Calculations on a single Mo adatom on the Co(0001) surface whose outermost layer is one-quarter Ag with RPBE (remark: functionals disagree on its spin; the added element's arrangement is assumed) yield an adatom–surface-atom exchange energy of -1.744 eV.
With rev-vdW-DF2, we obtain for C<sub>2</sub>H<sub>6</sub>* dissociation to C<sub>2</sub>H<sub>5</sub>* + H* over Si-terminated TiSi(210) (lattice constants b < c < a) (remark: not checked against measurements) a ΔE<sub>r</sub> (each adsorbed species calculated separately) of 0.46 eV.
With r2SCAN+rVV10 + transition-state theory with a kT/h prefactor, we obtain for an N-Si2 dangling bond near the polar Al<sub>0.25</sub>Ga<sub>0.75</sub>N/Si<sub>3</sub>N<sub>4</sub> interfaces (2.4 Å into the amorphous Si3N4 from interface 2, the N face, (000-1), of Al0.25Ga0.75N against Si3N4, total charge 0, reaction: N• + H2 → N-H + H) (remark: one path at one site in one model; an end point may not be fully relaxed; not checked against measurements) a log₁₀ of the forward reaction rate (s⁻¹) including zero-point energy at 125 °C of 3.0 and a log₁₀ of the forward reaction rate (s⁻¹) including zero-point energy at 400 °C of 7.3.
With a collision-limit estimate on r2SCAN-D4//PBE0-D3(BJ), we obtain for the gas-phase reaction TiCl3(OtBu) → TiCl3 + OtBu (remark: not checked against measurements) a log10(k∞,max/s⁻¹) at 200 °C of -27.4, a log10(k∞,max/s⁻¹) at 300 °C of -19.3 and a log10(k∞,max/s⁻¹) at 400 °C of -13.6.
With ωB97M-V//PBE0-D3(BJ), we obtain for the gas-phase reaction Ni(MeCp)2 + H2 → Ni(MeCp)H + MeCpH (remark: not checked against measurements; unsure, as CCSD(T) disagrees) a reaction enthalpy ΔH<sub>r</sub> at T = 298 K of 149.0 kJ/mol, a ΔG<sub>r</sub> at 298 K and 1 bar of 130 kJ/mol, a ΔG<sub>r</sub> at 500 K and 1 bar of 116 kJ/mol and a ΔG<sub>r</sub> at 700 K and 1 bar of 102 kJ/mol.
With ωB97M-V//ωB97X-D3(BJ), we obtain for the gas-phase dissociation BHMe⁺ → BMe + H⁺ (remark: not checked against measurements) an energy change on dissociation at 0 K of 9.66 eV.
With r2SCAN meta-GGA, we obtain for an O atom (bonded to 3 In and 2 Zn; to 3 In and 1 Zn without the defect; 2.42 Å from the defect) at an O vacancy holding one H (charge -1; as H on metal; the missing O was bonded to 1 In and 3 Zn; nearest metals Zn at 1.6 Å, Zn at 1.8 Å, In at 2.0 Å, Zn at 2.2 Å and Zn at 3.1 Å) in amorphous In-Ga-Zn oxide (In:Ga:Zn = 5:1:6) (remark: not checked against measurements; a learned potential made the glass; it may ionize in a larger cell; metals trap two of the electrons, and in HSE06 such forms are almost never as stable as charge +1; without the cell's charged background, about 0.2 eV higher per unit of positive charge; with the core hole its sign may differ) an O 1s XPS binding energy shift (initial-state approximation) referenced to the mean of all O sites in the defect-free film of 0.05 eV and an O 1s binding energy shift without final-state effects, relative to the same atom in the absence of the defect of 0.19 eV.
Calculations on the gas-phase silylation CuCl + SiH2Cl2 → Cu(SiHCl2) + HCl with transition-state theory with Eckart tunneling on ωB97M-V//ωB97X-D3(BJ) (remark: not checked against measurements) yield a log10 of the ratio of reaction rate to collision rate at 100 °C in the high-pressure limit of -16.5, a log10 of the ratio of reaction rate to collision rate at 200 °C in the high-pressure limit of -13.8, a log10 of the ratio of reaction rate to collision rate at 300 °C in the high-pressure limit of -12.0 and a log10 of the ratio of reaction rate to collision rate at 400 °C in the high-pressure limit of -10.7.
Calculations on perovskite CaTiO3 ((001) film clamped to the lattice of LaNiO3, space group P21/m, pseudocubic axes a ≤ b, single domain at 0 K and fixed strain) with DFT (PBEsol) (remark: the same calculation in r2SCAN+rVV10 missed its lab check; a very soft mode makes the permittivity uncertain normal to the film; functionals disagree over twofold along one direction; its symmetry isn't settled; r2SCAN+rVV10 overestimates undoped CaTiO3's permittivity) yield a smallest principal value of the zero-frequency dielectric tensor of 385, a middle eigenvalue of the static dielectric tensor of 481 and a largest principal zero-frequency dielectric constant of 5780.
Calculations on a W interstitial (W<sub>i</sub>) in α-arsenic(III) selenide (in the growth that favours it most, with chemical potentials relative to the elements of -1.38 eV for W) with r2SCAN+rVV10 with HSE06 band edges (remark: a lower state may be missing; not checked against measurements) yield a formation energy with the Fermi level at midgap of 3.15 eV.
With HISS, we obtain for low-density amorphous InGaZnO<sub>4</sub> (mass density 4.75 g/cm³) containing an O_i defect (at a site where it rests at charge 0 as a peroxide ion, with O bonded to Ga at 1.84 Å, and O bonded to Zn at 1.90 Å, In at 2.18 Å) (remark: a learned potential made the glass; not checked against measurements, and a related check on crystals missed; a single hole may be bound too weakly; one site in one model) an effective two-electron correlation energy (U_eff) of -0.85 eV.
With r2SCAN+rVV10 + harmonic transition-state theory on rescaled r2SCAN geometries and vibrations, we obtain for Cl hopping between interstitial positions in ruthenium monosilicide (#221) (under 1 bar each of HCl and H2, as if the solution stayed dilute and no compound formed) (remark: not checked against measurements; the small cell strains the interstitial, raising its energy; the small cell strains the saddle, raising its energy) a log₁₀ of the permeability Φ (atoms m⁻¹ s⁻¹) at 100 °C of -125.5, a log₁₀ of the permeability Φ (atoms m⁻¹ s⁻¹) at 400 °C of -61.9 and a log₁₀ of the permeability Φ (atoms m⁻¹ s⁻¹) at 800 °C of -32.3.
Calculations on interstitial C in wurtzite AlN (P63mc) (net spin 1 μB at charge +1 and 2 μB at charge 0) with HISS + one-dimensional multiphonon theory with HSE06 coupling (remark: the spin is unsure; depends on where the coupling is taken; such values missed their lab check badly, and real capture can be far faster) yield a σ<sub>p</sub> (direct multiphonon, 300 K, q = 0) of 5.3e-23 cm².
Calculations on the first transition state in the aqueous cleavage of the Si-O bond of Si(OSiH3)2(CH3)-OSiH3 (a cluster model of a low-k organosilicate) by HF2⁻ (3 further explicit waters, etchant at 1 mol/L, associative path; at this point: Si-F forms) with B3LYP-D4/C-PCM yield a d(Si–O) for the bond to the leaving group of 1.658 Å, a magnitude of the imaginary frequency ν‡ of 115 cm-1, a Si···F distance for the bond being formed of 2.155 Å and an angle between the forming bond and the leaving-group bond of 81 degrees.
Calculations on an isolated [100] wire in vacuum, 0.87 nm in diameter, of AlPt (#198) (20 atoms per repeat, as Al10Pt10, 300 K, current along the wire) with RPBE on rescaled r2SCAN geometries (remark: not checked against measurements; very sensitive to the Fermi level) yield a Sharvin conductance of 2.25 G₀, an area-specific ballistic conductance G<sub>bal</sub>/A of 0.285 ×10¹⁵ S/m², a ballistic G/A as a fraction of the bulk value of 1.23 and a σ/σ<sub>bulk</sub> (same constant τ) of 0.784.
Calculations on the removal of one surface atom as RuO3(g) on initially bare Ru(10-10), after adsorbing 6.5 O per nm² (0.92 nm² cell) with RPBE//r2SCAN+rVV10 (remark: not checked against measurements; an upper bound; r2SCAN+rVV10's magnetism here may be an artefact) yield an energy required for removal at the least strongly held site found, any ligands being taken from the surface of 5.89 eV.